RbAgIn2Te4 [C2/c] / HSE06 / calculated energy band gap 1.57 eV
monoclinic ScBiSe3 [#11] / HSE06 / calculated minimum direct energy gap 1.90 eV
triclinic NbTaZnO6 [#1] / HSE06, of the electrons alone, at long wavelengths / Δn 0.356 / refractive index 1.973
Ga4V2O11 [P21/c] / r2SCAN, of the electrons alone, at long wavelengths / Δn 0.161 / refractive index 1.949
normal spinel Al2MgO4, (110)-oriented surface / r²SCAN / surface energy γ 2.06 J/m2; vs measured: Al2MgO4 (spinel, Fd-3m): mean surface energy 1.8 J/m² (surface enthalpy, average over faces, derived indirectly, oxide melt solution calorimetry)
chalcopyrite CuBSe2, wavelength: 412, thickness: 2000, diameter: 80, bias: 5, gap: HSE06, bands: semilocal / AMSET (on r2SCAN's bands) / electron drift mobility in the photodiode 486.0 cm² V⁻¹ s⁻¹ / μh (photodiode) 386.1 cm² V⁻¹ s⁻¹
rhombohedral YPrTe2 [#166] / r2SCAN+rVV10 / compression modulus 66 GPa
tetragonal MoZrGe4 [#123] / PBEsol / calculated energy band gap 0.00 eV
orthorhombic GeSeS [#52] / vdW-DF-cx / magnetic moment 0.00 μB/atom
Al2Si2O7 [C2/m] / r²SCAN / calculated energy band gap 6.22 eV
Li2CaO [P4/nmm] / PBEsol / resistivity ρ at 300 K 27.4 μΩ·cm
rhombohedral GeSbTe3 [#148], (0001)-oriented surface / r2SCAN+rVV10 / valence band maximum below the vacuum level 4.93 eV
MgGa2SiAs4 [I-42m] / r2SCAN+rVV10 / crystal density 4.46 g/cm^3 / energy above the convex hull of competing phases 15 meV atom⁻¹ / cohesive energy 3.53 eV atom⁻¹
Sc2TeS2 [Immm] / HSE06+D3 / magnetic moment 0.00 μB/atom
rhombohedral Bi6TeO12 [#148] / HSE06 / calculated energy band gap 3.59 eV
orthorhombic CoTaSi [#62] / r²SCAN / magnetic moment 0.00 μB/atom